Computed values

compound	system	functional	remark	result
(110)-oriented silicon in which every top surface atom carries one H atom	etch step I2(g) → I (on the site's neighbour I) + I (on the site's neighbour Si), with the surface's Si-Si (the named bond) parted (the first reaction of I2 near the Si-Si chain bond of (*Si)(*SiH)SiI2; once the site has reacted with 1 HI), 1.25 nm² supercell	transition-state theory on HSE06-D3(BJ)//r2SCAN+rVV10	r2SCAN+rVV10 missed its lab check on barriers; a barrierless path may exist; a lower path may exist; another bond may react more easily	log10 of the forward rate per vacant site (s⁻¹) from the gas at a reactant partial pressure of 1 Torr and 250 °C -2.7; log10 of the forward rate per vacant site (s⁻¹) from the gas at a reactant partial pressure of 1 Torr and 600 °C -0.5; decadic logarithm of the barrier-crossing rate constant in s⁻¹ from the adsorbed state at 25 °C -7.4; decadic logarithm of the barrier-crossing rate constant in s⁻¹ from the adsorbed state at 250 °C 1.3; decadic logarithm of the barrier-crossing rate constant in s⁻¹ from the adsorbed state at 600 °C 6.0
α-quartz SiO2(0001) carrying 9.7 geminal silanols per nm² of surface	reaction O-H* + InMe3 → O-InMe2* + CH4 (first ligand exchange), surface cell area 1.44 nm²	transition-state theory on rev-vdW-DF2//r2SCAN+rVV10	r2SCAN+rVV10 missed its lab check on barriers	log10 of the rate in s⁻¹ per unoccupied site for gas-phase reactant at 1 Torr crossing the barrier at 100 °C 1.7; log10 of the rate in s⁻¹ per unoccupied site for gas-phase reactant at 1 Torr crossing the barrier at 200 °C 1.3; log10 of the rate in s⁻¹ per unoccupied site for gas-phase reactant at 1 Torr crossing the barrier at 300 °C 1.1; log10 of the rate in s⁻¹ per unoccupied site for gas-phase reactant at 1 Torr crossing the barrier at 400 °C 1.0; log k (base 10, s⁻¹) referenced to the adsorbed state, T = 100 °C 7.1; log k (base 10, s⁻¹) referenced to the adsorbed state, T = 200 °C 8.2
mono-I-terminated Ge(100)-(2×1) (one I bonded to each dimer atom)	etch step (*Ge)2(*GeI)GeI + H2O(g) → (*Ge)2GeI(OH) + *GeHI (H2O breaking the Ge-Ge dimer bond), surface unit cell of 1.28 nm²	transition-state theory on HSE06-D3(BJ)//r2SCAN+rVV10	r2SCAN+rVV10 missed its lab check on barriers	base-10 logarithm of the forward rate per unoccupied site in s⁻¹, from the gas at 1 Torr, 25 °C -30.5; base-10 logarithm of the forward rate per unoccupied site in s⁻¹, from the gas at 1 Torr, 250 °C -16.5; base-10 logarithm of the forward rate per unoccupied site in s⁻¹, from the gas at 1 Torr, 600 °C -8.9; common logarithm of the elementary-step rate constant in s⁻¹ at 25 °C, referenced to the adsorbed state -24.6; common logarithm of the elementary-step rate constant in s⁻¹ at 250 °C, referenced to the adsorbed state -9.5